[r2SCAN] Sr₂RuO₅ [Pnma, No. 62]: largest atomic moment = 0.93 μB, magnetisation = 0.00 T, lead of parallel spins over the best other order = -21 meV per magnetic atom
[r2SCAN+rVV10] BaIn₂Sb₂ [R3̄m, No. 166], (101̄4)-oriented surface: ionization potential = 3.43 eV
[r2SCAN] LaVAl₂ [R3̄m, No. 166]: largest atomic moment = 2.53 μB, magnetisation = 0.00 T, size of the spin polarisation at Fermi level = 0.00 %, lead of parallel spins over the best other order = -282 meV per magnetic atom
[r2SCAN+rVV10] ordered PrB₂O₄I₀.₅Cl₀.₅ [P1̄, No. 2]: volume = 13.9 Å³ per atom
[r2SCAN] Ag₃VO₄ [R3c, No. 161]: net moment = 0.00 μB per atom
[r2SCAN] Ca₂VMoN₄ [P6₃/mmc, No. 194]: energy of formation = -1.14 eV per atom
[r2SCAN] TiGe3N5 [P21/m]: volume = 12.2 Å³ per atom
[r2SCAN+rVV10] CsBaBi [P-62m]: shear modulus = 9.1 GPa, Young's modulus = 23.3 GPa
[r2SCAN+rVV10] SiSb₄ [R3̄, No. 148]: energy of formation = 0.08 eV per atom
[r2SCAN+rVV10] NiTi₂Te₅ [P3̄m1, No. 164]: density = 6.66 g/cm³, energy above competing phases = 44 meV/atom, cohesive energy = 4.04 eV/atom, states at Fermi level = 0.41 per eV per atom
[r2SCAN+rVV10] ZnAl₂SnO₆ [P2₁/c, No. 14]: volume = 9.8 Å³ per atom
[r2SCAN+rVV10] Bi₂MnSnS₆ [P2₁/c, No. 14]: density = 5.68 g/cm³, energy above competing phases = 14 meV/atom, cohesive energy = 3.64 eV/atom
[HSE06] La₂CuTiO₆ [Pmc2₁, No. 26]: calculated least direct gap = 2.56 eV, density = 6.47 g/cm³, energy above competing phases = 77 meV/atom
[r2SCAN+U] Mn₃PdF₈ [R3̄, No. 148], (022̄1)-oriented surface: surface energy = 0.63 J/m²
[r2SCAN] Sc5Si3 [I4/mcm]: volume = 19.6 Å³ per atom
[r2SCAN] Cr₂C [P3̄m1, No. 164], no spin: volume = 9.7 Å³ per atom
[r2SCAN] BaCu₄N₂ [R3̄m, No. 166]: density = 6.13 g/cm³, energy above competing phases = 160 meV/atom, cohesive energy = 4.02 eV/atom
[r2SCAN+U] Ti4O7 [P1]: density = 4.26 g/cm³, energy above competing phases = 4 meV/atom [experiment: Ti4O7 (triclinic, P-1): density = 4.32 g/cm³ (X-ray density)]
[r2SCAN] Cr₂Si [Pmmn, No. 59]: energy of formation = -0.10 eV per atom
[r2SCAN] Sr₂Mn₃ZnGe₄ [P4̄m2, No. 115]: largest atomic moment = 3.83 μB, magnetisation = 0.23 T, size of the spin polarisation at Fermi level = 57 %, lead of parallel spins over the best other order = -101 meV per magnetic atom
[HSE06] LiNi₃O₄ [Cmmm, No. 65] (remark: the magnetic order is undecided): net moment = 0.12 μB per atom
[r2SCAN] GaMo3N5 [Cm]: energy of formation = -0.50 eV per atom
[r2SCAN] Mn₂PdSi [Fm3̄m, No. 225]: volume = 14.2 Å³ per atom
[HSE06] Cs₃(TeO₃)I [P3, No. 143]: calculated band gap = 4.87 eV